First-principles data

## aqueous-phase association [ReO₃(OH)(H₂O)] + C₃H₄O₄ ⇌ [ReO₃(C₃H₃O₄)(H₂O)₂], ligand, in any protonation state: malonate
ωB97M-V/SMD//B3LYP-D4 with no outer waters results
remark: not checked against measurements, and ωB97M-V/SMD's mean absolute error on binding constants is 9.3 log units
log K at 25 °C: -4.1
standard reaction free energy ΔG° at 25 °C: 23.5 kJ mol⁻¹

## a 6-atom Sn cluster on α-cristobalite SiO2(101) with 2.4 OSiMe3 and 2.4 OH per nm², lowest form found, unreacted with the surface
r2SCAN+rVV10 results
remark: this method missed its lab check; may include a change of the surface itself
per-atom atomisation energy of the adsorbed cluster into gas-phase atoms, leaving the clean slab: 2.76 eV
reaction energy for dissociation into adsorbed fragments of 3 and 3 atoms: 4.55 eV